NaC4O3N2H4Br (space group C2/c) / DFT (r2SCAN) / mass density: 2.18 g/cm³ / formation energy ΔE$_{cp}$ relative to the most competing phases: 85 meV/atom / cohesive energy E$_{c}$: 4.76 eV atom⁻¹
Ti$_{2}$CS MAX phase / the RPA on formation and cohesion (on r²SCAN's orbitals) / cohesive energy E$_{coh}$ from ACFDT-RPA: 6.13 eV atom⁻¹
lithium magnesium antimonide (LiMg$_{3}$Sb$_{3}$) (space group P2$_{1}$/m, No. 11) / r²SCAN+rVV10 / mass density: 3.99 g/cm³ / cohesive energy E$_{c}$: 2.53 eV atom⁻¹ / density of states at the Fermi energy: 0.425 per eV per atom
zinc cobalt oxide (ZnCoO$_{2}$) (space group P3m1, No. 156) / r²SCAN+U / formation energy ΔE$_{cp}$ relative to the most competing phases: 3 meV/atom
rhenium palladium phosphide (RePdP$_{2}$) (space group C2/m, No. 12) / r²SCAN+rVV10 / formation energy: -0.4 eV atom⁻¹
cobalt hydride (CoH) (space group Fm$\bar{3}$m, No. 225) / DFT (r2SCAN) / magnetic moment: 0.0 μB/atom
Fe2VO5 (space group C2/c), transition: Néel / HSE06 fit to orders, Monte Carlo / Néel temperature T$_{N}$ from a fit to HSE06 energies of magnetic orderings: 280 K
Ge$_{2}$B$_{2}$O$_{7}$ (space group P$\bar{1}$, No. 2) / DFT (r2SCAN) / formation energy: -2.0 eV atom⁻¹
Mg$_{4}$MnV$_{3}$(PO$_{4}$)$_{4}$(OH)F$_{3}$ (space group P1, No. 1) / r²SCAN+U (remark: the magnetic order is undecided) / magnetic moment: 0.1 μB/atom
HfTi$_{8}$PbSi$_{2}$C$_{6}$ (space group P3m1, No. 156) / DFT (r2SCAN) / modulus of rigidity: 110.6 GPa / Young modulus: 274 GPa
SrLa2CuO5 (space group C2/m) / DFT (r2SCAN) / computed direct band gap: 0.95 eV
AlMoPO$_{7}$ (space group P2$_{1}$/c, No. 14) / r²SCAN+rVV10 / formation energy: -2.4 eV atom⁻¹
Fe-Co-Pd-Pt compound FeCo$_{2}$Pd$_{2}$Pt (space group Amm2, No. 38) / DFT (r2SCAN) / largest local moment: 3.31 Bohr magnetons / net magnetization: 1.16 T / abs(P(E$_{F}$)): 41 % / E(lowest non-FM order) − E(FM): 114 meV per magnetic atom
lithium nickel iron oxide (LiNi$_{3}$Fe$_{3}$O$_{8}$) (space group R$\bar{3}$m, No. 166) / DFT (r2SCAN) / computed direct band gap: 0.71 eV
V-In compound V$_{3}$In (space group Pm$\bar{3}$n, No. 223) / DFT (r2SCAN) / largest local moment: 1.62 Bohr magnetons / net magnetization: 0.00 T / abs(P(E$_{F}$)): 0.00 % / E(lowest non-FM order) − E(FM): -115.7 meV per magnetic atom
CuInGe$_{2}$P$_{4}$ (space group I$\bar{4}$, No. 82) / r²SCAN+rVV10 / volume: 20 Å^3/atom